With LAK, we obtain for Ba2CdGeO5 (Pmm2) (under 3 GPa) a D(E) averaged from about 0.2 eV below to about 0.2 eV above EF of 0.148 states/eV per atom.

Calculations on a sheet of Ge2PBr (+2.4% uniaxial strain along the shortest lattice vector, other dimensions fixed) with GGA-PBE yield a conduction band minimum below the vacuum level of 4.61 eV.